Calculated properties

Crystal	System	Method	Remark	Log10 of the reaction probability per collision from the gas (300 °C, if the layer doesn't block it)
reaction Co(iPr-dad)2* → Co(CH3CH(CH3)NCHCNCH(CH3)CH3)(iPr-dad)* + H* on Si-terminated CoSi2(111) precovered with 4.0 CH3 per nm²	1.49 nm² cell, iPr-dad: 1,4-diisopropyl-1,4-diazabutadiene	harmonic transition-state theory on rev-vdW-DF2	this method missed its lab check on clean surfaces' barriers; the layer rearranges into a higher form than its reference, and a lower one may exist; any barrier to entering the layer is left out; may be too fast, as any rise to the separated fragments isn't counted	-4.0